Task: estimate the TASK result for monoclinic Al2B2PAs3 (space group Cm, no. 8).
Answer: average electron effective mass 0.27 m_e

Q: What does vdW-DF3-opt1 give for trigonal Li3Nb2BiO9 (lithium niobium bismuth oxide) (space group P-3m1, no. 164)?
A: The direction-averaged hole mass mh (harmonic mean) is 1.702 m_e.